compound  space group  case  method  remark  result
amorphous indium gallium zinc oxide with an atomic ratio of In:Ga:Zn = 1:3:2  -  O atom (bonded to 1 In, 1 Ga and 2 Zn; 3.49 Å from the defect) at interstitial H (charge -1; as H on metal; nearest metals Zn at 1.8 Å, In at 2.0 Å, Zn at 2.0 Å, Ga at 3.1 Å and Zn at 3.6 Å)  r²SCAN  not checked against measurements; a learned potential made the glass; usually not the lowest form at this charge; includes a lasting rearrangement of the glass; without the cell's charged background, about 0.2 eV higher per unit of positive charge; with the core hole its sign may differ  initial-state chemical shift of the O 1s binding energy from its mean in the defect-free film 0.18 eV; initial-state contribution to the O 1s binding energy shift, referenced to the same atom with no defect present -0.14 eV
Ni$_2$Si (dinickel silicide)  Pnma, orthorhombic  Pt impurity, chemical-potential range limited by precipitation of the pure elements or by vacancies forming spontaneously, without other compounds as competing phases  optB86b-vdW on r2SCAN geometries  the same calculation in r2SCAN missed its lab check  equilibrium activation energy for diffusion by the Ni vacancy mechanism, relative to its most stable site (Ni-rich limit) 2.28 eV; activation energy for Ni-vacancy-mediated diffusion at equilibrium under Si-rich conditions, referenced to the most stable site 1.48 eV
molybdenite (moly disulfide)  P6$_3$/mmc, hexagonal  nearest-neighbor $\mathrm{Cl_{S}}$–$\mathrm{H_{i}}$ pair, 2H polytype, at the measured lattice, charge -1, Cs symmetry, local vibrational mode: the 3rd highest of 4  r²SCAN  -  harmonic wavenumber 808 cm^-1; harmonic vibrational frequency (72-site supercell, single k-point) 811 cm^-1; harmonic frequency with the defect's H replaced by D 580 cm^-1
α-aluminum(III) oxide  -  nearest-neighbor $\mathrm{Cl_{O}}$–$\mathrm{Hf_{Al}}$ pair, charge +1, spin 1/2, about C1 symmetry, nucleus: O with 3 Al at 1.85 to 2.05 Å and 1 Hf at 2.18 Å, 2.18 Å from the atom with the most spin  r2SCAN on HSE06 geometries  -  electric quadrupole interaction constant eQV_zz/h of O-17 2.18 MHz; spin density integrated over the atom's Voronoi cell 0.044 electrons
α-cristobalite SiO$_2$ (101) with silanol number α$_{OH}$ = 4.9 nm⁻² (single silanols)  -  O atom (in C3H8O2V; bonded to C and V; accepting an H bond from O) of the adsorbed product of the step O-VO(OiPr)2* → O-VHO(OiPr)* + Me2C=O (earlier: VO(OiPr)3 binds at O-H and loses OiPr as iPrOH), at a coverage of 0.61/nm²  r2SCAN on r2SCAN+rVV10 geometries  the product may have lower forms  Q$_{Bader}$ of O (ground state) -1.06 e; Bader charge of O with the core hole (hole charge included) -0.67 e; adsorbate Bader electron gain in the core-hole state (overstates charge transfer) 0.22
2H-MoSe2  P63/mmc  Bi on Mo's site  G0W0 from r2SCAN + r2SCAN+rVV10 relaxation energies  not converged with the cell's size; spin-orbit coupling matters here, and is left out; a charge may not be stable; not checked against measurements  ε(-/2-) − E$_v$ 1.15 eV
step WCl$_6$* + H* -> WCl$_5$* + HCl* on Si-terminated tetragonal WSi$_2$(112) at 7.2 H per nm² precoverage  -  slab cell with a surface area of 1.24 nm²  RPBE//rev-vdW-DF2  the layer rearranges into a higher form than its reference, and a lower one may exist; a ligand has nearly left the adsorbed molecule  activation energy E$_a$ (reference: reactants adsorbed separately) 1.91 eV
aqueous [WO$_3$(C$_9$H$_6$NO)(OH)]²⁻ ion  -  distorted octahedral, singlet, ligand bound by 1 phenolic O and 1 ring N; ligand, in any protonation state: 8-hydroxyquinolinate  B3LYP-D4/C-PCM with no outer waters  -  highest harmonic vibrational frequency 3823 cm^-1